Computed values

Task: estimate the DFT (PBEsol) result for Cr_La in KLaO₂ [#166] (substitution level 1/7).
Answer: cell length a 3.594 Å, lattice constant c 18.53 Å, mean distance between the dopant and its 6 nearest neighbours 2.118 Å and volume change per atom -5.115 %

Q: What does DFT (PBEsol) give for a (100)-oriented AgAuSn surface [#107] (5.5 Å thin film) (remark: doubtful)?
A: The density of states within about 0.2 eV of the Fermi energy is 0.429 states/eV per atom.

Task: estimate the DFT (PBEsol) result for Cu_Sb⁰ in SrCuSb [#194] (24-atom host supercell) (remark: doubtful).
Answer: density of states within about 0.4 eV of the Fermi energy 0.206 states/eV per atom

Task: estimate the revTPSS result for the (0001) surface of hexagonal WSi2 [P6222] (6.6 Å film).
Answer: workfunction 4.31 eV
Experimentally, WSi2 (I4/mmm) has a work function of 4.62 eV.

Task: estimate the DFT (LDA) result for As_Te (site 4 of 4) in Sc₄GeTe₇ [#164] (substitution level 1/21) (remark: doubtful: it includes the strain energy of another functional's geometry).
Answer: ΔE_sub 0.46 eV

Q: What does DFT (PBEsol) give for Ta₃WMo₂ [#38]?
A: The heat of formation is -0.09 eV atom⁻¹.

Task: estimate the DFT (PBEsol) result for CsCl-type cesium bromide.
Answer: cell length a 4.238 Å, density ρ 4.644 g/cm³, mean NN distance 3.670 Å and avg. distance from Br to its 8 NNs 3.670 Å
Measurements on it find a = 4.286 Å (CsCl type, 298 K) and a density of 4.44 g/cm³ (CsCl type, 293 K).

Task: estimate the PBE0@PBE result for an ultrathin sheet of Al₃GaTe₂SeS.
Answer: theoretical band-gap energy 3.08 eV

Q: What does r²SCAN+D3(BJ) give for V_Cl⁰ in Ca₃AsCl₃ [#221] (28-atom host supercell)?
A: The total spin moment ms of the cell is 1 μ_B and the largest local magnetic moment (spin contribution) is 0.068 μ_B.

Task: estimate the PET-MAD-S 1.6 (machine-learned potential) result for HfTi₃N₂ [#38].
Answer: heat of formation -1.44 eV atom⁻¹

Q: What does hybrid DFT (HSE06) give for Al₂SeS [#187]?
A: The theoretical largest spacing between adjacent energy levels near the Fermi level is 2.016 eV and the theoretical occupied-unoccupied gap is 2.016 eV.

Task: estimate the DFT (PBEsol) result for Li₈P₂BrCl [#10].
Answer: cell length a 7.289 Å, b-axis length 4.210 Å and lattice constant c 7.574 Å

Task: estimate the DFT (LDA) result for ZrSiC₂ [#160].
Answer: conduction-band effective mass 0.49 m_0

Task: estimate the DFT (LDA) result for a (110)-oriented ZrTiSi₄ surface [#22] (6.4 Å thin film).
Answer: workfunction 4.20 eV

Task: estimate the DFT (PBEsol) result for NaLiMo2O6 [R32].
Answer: atomic volume 10.9 Å³/atom

Q: What does DFT (PBE) give for a (100)-oriented Mg₂Ti₃O₈ surface [#12] (14.6 Å thin film)?
A: The ionization potential is 5.80 eV.